{"formula": "F3Lu", "sg": "P-3c1", "case": "uniaxial strain ∥ [0001]: +3.6%, transverse dimensions constant", "xc": "PBE+D3", "electron effective mass m* [mₑ]": 0.48}
{"formula": "CsSrBr3", "sg": "Pnma", "case": "+3% biaxial strain in the (001) plane, other dimensions held", "xc": "PBE", "electron effective mass m* [mₑ]": 0.37}
{"formula": "ordered AlP0.5As0.5", "sg": "R3m", "xc": "PBE", "electron effective mass m* [mₑ]": 0.32}
{"formula": "Ag3BO3", "sg": "R-3c", "xc": "PBE", "electron effective mass m* [mₑ]": 0.58}
{"formula": "ordered CsPbBr1.5I1.5", "sg": "Cmmm", "xc": "PBEsol", "electron effective mass m* [mₑ]": 0.16}
{"formula": "Ga5Al3N8", "sg": "Cm", "case": "-1.2% biaxial strain in the (001) plane", "xc": "PBE", "electron effective mass m* [mₑ]": 0.23}
{"formula": "ordered Sn0.1Si0.4Ge0.5", "sg": "I-4", "case": "+0.5% [001] uniaxial strain", "xc": "AM05", "electron effective mass m* [mₑ]": 0.26}
{"formula": "InN2Y", "sg": "R-3m", "xc": "PBEsol", "electron effective mass m* [mₑ]": 0.17}
{"formula": "ordered AgTa0.5Nb0.5O3", "sg": "R3", "case": "+3.6% biaxial strain parallel to (0001), zero out-of-plane strain", "xc": "PBEsol", "electron effective mass m* [mₑ]": 0.71}
{"formula": "alpha-AlF3", "xc": "PBE", "electron effective mass m* [mₑ]": 0.54}
{"formula": "ordered InSe0.75S0.25", "sg": "P3m1", "xc": "PBE+D3(BJ)", "electron effective mass m* [mₑ]": 0.08}
{"formula": "ordered MnS0.5Se0.5", "sg": "C2/m", "case": "+0.8% [001] uniaxial strain", "xc": "LDA", "remark": "doubtful", "electron effective mass m* [mₑ]": 0.80}
{"formula": "N2SiZn", "sg": "P3m1", "xc": "revPBE+D3(BJ)", "electron effective mass m* [mₑ]": 0.25}
{"formula": "Ge5Si9", "sg": "R3m", "case": "-0.75% [0001] uniaxial strain", "xc": "PBE", "electron effective mass m* [mₑ]": 0.27}
{"formula": "cubic perovskite O3PbTi", "xc": "r2SCAN", "remark": "doubtful", "electron effective mass m* [mₑ]": 0.72}
{"formula": "GeOP2Si", "sg": "P21", "xc": "r2SCAN", "electron effective mass m* [mₑ]": 0.43}
{"formula": "CsCuS2", "sg": "Cmcm", "xc": "LDA", "electron effective mass m* [mₑ]": 0.95}
{"formula": "GeN2OSi", "sg": "P21", "case": "under biaxial strain of +1.2% in the (001) plane", "xc": "PBE", "electron effective mass m* [mₑ]": 0.42}
{"formula": "BaPbS6Zr2", "sg": "P4/mmm", "xc": "PBEsol", "electron effective mass m* [mₑ]": 0.23}
{"formula": "KAsO2", "sg": "R-3m", "xc": "PBEsol", "electron effective mass m* [mₑ]": 0.37}
{"formula": "ordered W0.5Mo0.5Se2", "case": "2D form, +2.25% uniaxial strain along the shortest lattice vector", "xc": "revPBE", "electron effective mass m* [mₑ]": 0.43}
{"formula": "Zn2SeTe", "sg": "P2", "xc": "PBEsol", "electron effective mass m* [mₑ]": 0.06}
{"formula": "cubic perovskite O3SrTi", "case": "under biaxial strain of -4.5% in the (111) plane", "lab value": "O3SrTi (Pm-3m): electron mass 1.3 m_e (density-of-states, degenerate n-type, Schottky barrier tunnelling)", "xc": "r2SCAN", "electron effective mass m* [mₑ]": 0.55}
{"formula": "AgZn3SbO6", "sg": "R-3c", "xc": "PBE", "electron effective mass m* [mₑ]": 0.25}